First-principles data

We ran DFT-HSE06 on a neutral vacancy on the Pd sublattice (V_Pd) in Pd6AuIn8 in R-3 (30-atom supercell, referenced to the pure elements) (remark: doubtful: it includes the strain energy of another functional's geometry) and found that its defect formation enthalpy ΔHf is 1.70 eV.
We ran DFT-r2SCAN on the NaFeP(100) surface in P4/nmm (11.3 Å thick film) (remark: doubtful) and found that its magnetization M is 0.34 Bohr magnetons per atom.